Calculated properties

SrAu₂Zn (R3̄m, rhombohedral) | GGA-PBEsol | orientationally averaged ρλ figure of merit: 13.30 10⁻¹⁶ Ω m² | ab-plane ρ × λ: 10.49 10⁻¹⁶ Ω m² | c-axis resistivity scaling figure of merit (ρ0λ): 28.54 10⁻¹⁶ Ω m² | ν_VRH: 0.315 | isotropic aggregate VP: 3.073 km/s | transverse acoustic velocity vT in polycrystalline form: 1.596 km/s
HfTiNS (R3m, rhombohedral) | GGA-PBEsol | orientationally averaged ρλ figure of merit: 9.196 10⁻¹⁶ Ω m² | ab-plane ρ × λ: 9.966 10⁻¹⁶ Ω m² | c-axis resistivity scaling figure of merit (ρ0λ): 7.965 10⁻¹⁶ Ω m² | ν_VRH: 0.240 | isotropic aggregate VP: 6.441 km/s | transverse acoustic velocity vT in polycrystalline form: 3.768 km/s
W₂Cu₃Zn (P4/mmm, tetragonal) | r²SCAN (remark: doubtful: two programs disagree under PBEsol) | orientationally averaged ρλ figure of merit: 9.691 10⁻¹⁶ Ω m² | c-axis resistivity scaling figure of merit (ρ0λ): 17.05 10⁻¹⁶ Ω m²
IrGe (R-3m) | GGA-PBEsol | orientationally averaged ρλ figure of merit: 9.830 10⁻¹⁶ Ω m² | ab-plane ρ × λ: 7.794 10⁻¹⁶ Ω m² | c-axis resistivity scaling figure of merit (ρ0λ): 20.58 10⁻¹⁶ Ω m² | ν_VRH: 0.430 | isotropic aggregate VP: 4.124 km/s | transverse acoustic velocity vT in polycrystalline form: 1.443 km/s
BaMgCu₂ (R3̄m, rhombohedral) | GGA-PBEsol | orientationally averaged ρλ figure of merit: 13.93 10⁻¹⁶ Ω m² | ab-plane ρ × λ: 11.86 10⁻¹⁶ Ω m² | c-axis resistivity scaling figure of merit (ρ0λ): 21.37 10⁻¹⁶ Ω m² | ν_VRH: 0.324 | isotropic aggregate VP: 3.506 km/s | transverse acoustic velocity vT in polycrystalline form: 1.791 km/s
Ba₂AuSi (R3m, rhombohedral) | GGA-PBEsol | orientationally averaged ρλ figure of merit: 25.89 10⁻¹⁶ Ω m² | ab-plane ρ × λ: 21.86 10⁻¹⁶ Ω m² | c-axis resistivity scaling figure of merit (ρ0λ): 41.03 10⁻¹⁶ Ω m² | ν_VRH: 0.300
HfMoGa (I4mm, tetragonal) | GGA-PBEsol | orientationally averaged ρλ figure of merit: 11.19 10⁻¹⁶ Ω m² | ab-plane ρ × λ: 17.57 10⁻¹⁶ Ω m² | c-axis resistivity scaling figure of merit (ρ0λ): 6.479 10⁻¹⁶ Ω m² | ν_VRH: 0.314 | isotropic aggregate VP: 4.784 km/s | transverse acoustic velocity vT in polycrystalline form: 2.492 km/s
HfVAl₂ (I4/mmm, tetragonal) | GGA-PBEsol | orientationally averaged ρλ figure of merit: 11.99 10⁻¹⁶ Ω m² | ab-plane ρ × λ: 11.92 10⁻¹⁶ Ω m² | c-axis resistivity scaling figure of merit (ρ0λ): 12.13 10⁻¹⁶ Ω m² | ν_VRH: 0.296
TiAu₂Zn (P4/mmm, tetragonal), in the ScAu₂Zn lattice | GGA-PBEsol | orientationally averaged ρλ figure of merit: 10.45 10⁻¹⁶ Ω m² | ab-plane ρ × λ: 10.11 10⁻¹⁶ Ω m² | c-axis resistivity scaling figure of merit (ρ0λ): 11.22 10⁻¹⁶ Ω m²
ZrPt₂ (I4/mmm, tetragonal) | GGA-PBEsol | orientationally averaged ρλ figure of merit: 13.45 10⁻¹⁶ Ω m² | ab-plane ρ × λ: 12.07 10⁻¹⁶ Ω m² | c-axis resistivity scaling figure of merit (ρ0λ): 17.45 10⁻¹⁶ Ω m² | ν_VRH: 0.397
Zr₂CSb (R3̄m, rhombohedral) | GGA-PBEsol | orientationally averaged ρλ figure of merit: 10.82 10⁻¹⁶ Ω m² | ab-plane ρ × λ: 8.453 10⁻¹⁶ Ω m² | c-axis resistivity scaling figure of merit (ρ0λ): 24.61 10⁻¹⁶ Ω m² | ν_VRH: 0.351 | isotropic aggregate VP: 5.197 km/s | transverse acoustic velocity vT in polycrystalline form: 2.489 km/s
LuZrPSe (R3m, rhombohedral) | GGA-PBEsol | orientationally averaged ρλ figure of merit: 42.49 10⁻¹⁶ Ω m² | ab-plane ρ × λ: 35.79 10⁻¹⁶ Ω m² | c-axis resistivity scaling figure of merit (ρ0λ): 67.93 10⁻¹⁶ Ω m² | ν_VRH: 0.267 | isotropic aggregate VP: 4.891 km/s | transverse acoustic velocity vT in polycrystalline form: 2.759 km/s
HfZrCu₂ (P4mm, tetragonal) | GGA-PBEsol | orientationally averaged ρλ figure of merit: 10.84 10⁻¹⁶ Ω m² | ab-plane ρ × λ: 9.745 10⁻¹⁶ Ω m² | c-axis resistivity scaling figure of merit (ρ0λ): 13.97 10⁻¹⁶ Ω m² | ν_VRH: 0.313 | isotropic aggregate VP: 4.591 km/s | transverse acoustic velocity vT in polycrystalline form: 2.396 km/s
MgY₂Zn (P4/mmm, tetragonal) | GGA-PBEsol | orientationally averaged ρλ figure of merit: 16.72 10⁻¹⁶ Ω m² | ab-plane ρ × λ: 21.85 10⁻¹⁶ Ω m² | c-axis resistivity scaling figure of merit (ρ0λ): 11.38 10⁻¹⁶ Ω m² | ν_VRH: 0.267 | isotropic aggregate VP: 4.385 km/s | transverse acoustic velocity vT in polycrystalline form: 2.473 km/s
Ni₂CuSn (I4̄m2, tetragonal) | GGA-PBEsol | orientationally averaged ρλ figure of merit: 7.366 10⁻¹⁶ Ω m² | ab-plane ρ × λ: 7.619 10⁻¹⁶ Ω m² | c-axis resistivity scaling figure of merit (ρ0λ): 6.908 10⁻¹⁶ Ω m² | ν_VRH: 0.365 | isotropic aggregate VP: 4.965 km/s | transverse acoustic velocity vT in polycrystalline form: 2.290 km/s
Sc₂N (P3̄m1, trigonal) | GGA-PBEsol | orientationally averaged ρλ figure of merit: 12.57 10⁻¹⁶ Ω m² | ab-plane ρ × λ: 11.22 10⁻¹⁶ Ω m² | c-axis resistivity scaling figure of merit (ρ0λ): 16.59 10⁻¹⁶ Ω m² | ν_VRH: 0.361
Ag₂AuCu (P4/mmm, tetragonal) | GGA-PBEsol | orientationally averaged ρλ figure of merit: 8.462 10⁻¹⁶ Ω m² | ab-plane ρ × λ: 8.133 10⁻¹⁶ Ω m² | c-axis resistivity scaling figure of merit (ρ0λ): 9.206 10⁻¹⁶ Ω m² | ν_VRH: 0.380 | isotropic aggregate VP: 3.877 km/s | transverse acoustic velocity vT in polycrystalline form: 1.709 km/s
Ir₂InGa (P4/mmm, tetragonal) | GGA-PBEsol | orientationally averaged ρλ figure of merit: 11.46 10⁻¹⁶ Ω m² | ab-plane ρ × λ: 14.10 10⁻¹⁶ Ω m² | c-axis resistivity scaling figure of merit (ρ0λ): 8.339 10⁻¹⁶ Ω m² | ν_VRH: 0.339 | isotropic aggregate VP: 4.561 km/s | transverse acoustic velocity vT in polycrystalline form: 2.253 km/s
D022 WNi₃ | GGA-PBEsol | orientationally averaged ρλ figure of merit: 9.694 10⁻¹⁶ Ω m² | ab-plane ρ × λ: 7.486 10⁻¹⁶ Ω m² | c-axis resistivity scaling figure of merit (ρ0λ): 23.63 10⁻¹⁶ Ω m² | ν_VRH: 0.322 | isotropic aggregate VP: 5.725 km/s | transverse acoustic velocity vT in polycrystalline form: 2.931 km/s
MoPdZn2 (P4/mmm) | GGA-PBEsol | orientationally averaged ρλ figure of merit: 8.704 10⁻¹⁶ Ω m² | ab-plane ρ × λ: 8.417 10⁻¹⁶ Ω m² | c-axis resistivity scaling figure of merit (ρ0λ): 9.343 10⁻¹⁶ Ω m² | ν_VRH: 0.349 | isotropic aggregate VP: 5.170 km/s | transverse acoustic velocity vT in polycrystalline form: 2.493 km/s
WTiSi₂ (P4mm, tetragonal) | GGA-PBEsol | orientationally averaged ρλ figure of merit: 10.84 10⁻¹⁶ Ω m² | ab-plane ρ × λ: 8.928 10⁻¹⁶ Ω m² | c-axis resistivity scaling figure of merit (ρ0λ): 18.98 10⁻¹⁶ Ω m² | ν_VRH: 0.242 | isotropic aggregate VP: 6.531 km/s | transverse acoustic velocity vT in polycrystalline form: 3.812 km/s
AlPtNiZn (I4̄m2, tetragonal) | GGA-PBEsol | orientationally averaged ρλ figure of merit: 10.47 10⁻¹⁶ Ω m² | ab-plane ρ × λ: 15.07 10⁻¹⁶ Ω m² | c-axis resistivity scaling figure of merit (ρ0λ): 6.506 10⁻¹⁶ Ω m² | ν_VRH: 0.337 | isotropic aggregate VP: 5.032 km/s | transverse acoustic velocity vT in polycrystalline form: 2.496 km/s
InAlTe₂ (R3̄m, rhombohedral) | GGA-PBEsol | orientationally averaged ρλ figure of merit: 26.73 10⁻¹⁶ Ω m² | ab-plane ρ × λ: 30.79 10⁻¹⁶ Ω m² | c-axis resistivity scaling figure of merit (ρ0λ): 21.15 10⁻¹⁶ Ω m² | ν_VRH: 0.303 | isotropic aggregate VP: 3.233 km/s | transverse acoustic velocity vT in polycrystalline form: 1.719 km/s
VPdGa₂ (P4/mmm, tetragonal) | GGA-PBEsol | orientationally averaged ρλ figure of merit: 11.89 10⁻¹⁶ Ω m² | ab-plane ρ × λ: 13.82 10⁻¹⁶ Ω m² | c-axis resistivity scaling figure of merit (ρ0λ): 9.304 10⁻¹⁶ Ω m² | ν_VRH: 0.351 | isotropic aggregate VP: 5.202 km/s | transverse acoustic velocity vT in polycrystalline form: 2.489 km/s
MgScRh (I4mm, tetragonal) | r²SCAN | orientationally averaged ρλ figure of merit: 68.33 10⁻¹⁶ Ω m²
YPdSi₂ (R3̄m, rhombohedral) | GGA-PBEsol | orientationally averaged ρλ figure of merit: 14.40 10⁻¹⁶ Ω m² | ab-plane ρ × λ: 13.77 10⁻¹⁶ Ω m² | c-axis resistivity scaling figure of merit (ρ0λ): 15.87 10⁻¹⁶ Ω m² | ν_VRH: 0.333 | isotropic aggregate VP: 5.490 km/s | transverse acoustic velocity vT in polycrystalline form: 2.747 km/s
RhPt₂Zn (I4̄m2, tetragonal) | GGA-PBEsol | orientationally averaged ρλ figure of merit: 9.254 10⁻¹⁶ Ω m² | ab-plane ρ × λ: 7.795 10⁻¹⁶ Ω m² | c-axis resistivity scaling figure of merit (ρ0λ): 14.79 10⁻¹⁶ Ω m² | ν_VRH: 0.354 | isotropic aggregate VP: 4.609 km/s | transverse acoustic velocity vT in polycrystalline form: 2.192 km/s
MgAgZn₂ (I4/mmm, tetragonal) | GGA-PBEsol | orientationally averaged ρλ figure of merit: 11.10 10⁻¹⁶ Ω m² | ab-plane ρ × λ: 9.939 10⁻¹⁶ Ω m² | c-axis resistivity scaling figure of merit (ρ0λ): 14.46 10⁻¹⁶ Ω m² | ν_VRH: 0.344 | isotropic aggregate VP: 4.128 km/s | transverse acoustic velocity vT in polycrystalline form: 2.016 km/s
VPdAl₂ (P4/mmm, tetragonal) | GGA-PBEsol | orientationally averaged ρλ figure of merit: 11.52 10⁻¹⁶ Ω m² | ab-plane ρ × λ: 12.45 10⁻¹⁶ Ω m² | c-axis resistivity scaling figure of merit (ρ0λ): 10.03 10⁻¹⁶ Ω m² | ν_VRH: 0.311 | isotropic aggregate VP: 6.334 km/s | transverse acoustic velocity vT in polycrystalline form: 3.316 km/s
Ba₂ZnGa (P4/mmm, tetragonal) | GGA-PBEsol | orientationally averaged ρλ figure of merit: 18.04 10⁻¹⁶ Ω m² | ab-plane ρ × λ: 20.52 10⁻¹⁶ Ω m² | c-axis resistivity scaling figure of merit (ρ0λ): 14.52 10⁻¹⁶ Ω m² | ν_VRH: 0.219 | isotropic aggregate VP: 3.089 km/s | transverse acoustic velocity vT in polycrystalline form: 1.853 km/s
TaRu2Ag (I-4m2) | GGA-PBEsol | orientationally averaged ρλ figure of merit: 9.683 10⁻¹⁶ Ω m² | ab-plane ρ × λ: 8.628 10⁻¹⁶ Ω m² | c-axis resistivity scaling figure of merit (ρ0λ): 12.82 10⁻¹⁶ Ω m² | ν_VRH: 0.328
ZrAlC₂ (P4/mmm, tetragonal) | GGA-PBEsol | orientationally averaged ρλ figure of merit: 7.737 10⁻¹⁶ Ω m² | ab-plane ρ × λ: 12.10 10⁻¹⁶ Ω m² | c-axis resistivity scaling figure of merit (ρ0λ): 4.496 10⁻¹⁶ Ω m² | ν_VRH: 0.271 | isotropic aggregate VP: 8.162 km/s | transverse acoustic velocity vT in polycrystalline form: 4.573 km/s